Simulation summary

Compound; Symmetry; System; Functional; Remark; Result
Au8O3S; P-42m; -1.6% biaxial strain in the (001) plane; PBEsol; -; "orientationally averaged effective hole mass (harmonic average) 0.253 m_e; elastic strain energy 0.419 meV per atom; average in-plane stress (tensile positive) -0.209 GPa"
AuAlAsBr; R3m; -; PBE; -; orientationally averaged effective hole mass (harmonic average) 0.290 m_e
BaSrTi2O6; Pm; +3% uniaxial strain along [100], other dimensions held; PBE; doubtful; orientationally averaged effective hole mass (harmonic average) 1.309 m_e
rhombohedral BaTiO3; R3m; +2.4% biaxial strain in (0001), no Poisson relaxation; vdW-DF-cx; -; "orientationally averaged effective hole mass (harmonic average) 1.364 m_e; elastic strain energy 15.26 meV per atom; average in-plane stress (tensile positive) 7.371 GPa"
LuAl3O6; R3; -0.8% uniaxial strain along [1-100]; r²SCAN; doubtful; orientationally averaged effective hole mass (harmonic average) 2.454 m_e
TiSiC2; P3m1; -; PBE; -; orientationally averaged effective hole mass (harmonic average) 0.762 m_e
cristobalite-type BPO4; I-4; ε_biax = +1.6% in the (001) plane; PBEsol+D3(BJ); doubtful; orientationally averaged effective hole mass (harmonic average) 2.414 m_e
Pb2TiSiO6; Fm-3m; -; mBJ; -; orientationally averaged effective hole mass (harmonic average) 0.519 m_e
ZnInAlO4; Imma; under uniaxial strain of -4.5% in the [010] direction; PBEsol+D3(BJ); doubtful; orientationally averaged effective hole mass (harmonic average) 1.711 m_e
ScInGa2O6; Cm; +3% biaxial strain in the (001) plane, other dimensions held; PBEsol; doubtful; "orientationally averaged effective hole mass (harmonic average) 4.828 m_e; elastic strain energy 19.97 meV per atom"
Sr2ZrSnO6; P4/mbm; -; TPSS; doubtful; orientationally averaged effective hole mass (harmonic average) 2.242 m_e
InB2N3; Cmcm; -; rev-vdW-DF2; -; orientationally averaged effective hole mass (harmonic average) 0.552 m_e
InGaAlN3; P3m1; -; LDA; doubtful; orientationally averaged effective hole mass (harmonic average) 0.377 m_e
ordered ZnS0.5Se0.5; P3m1; +1.6% biaxial strain in (0001), no Poisson relaxation; LDA; -; orientationally averaged effective hole mass (harmonic average) 0.322 m_e
WMoSe2Te2; P-6m2; -; PBE+D3(BJ); -; orientationally averaged effective hole mass (harmonic average) 0.590 m_e
SiGe5N8; Pm; -; BLYP; doubtful; orientationally averaged effective hole mass (harmonic average) 6.007 m_e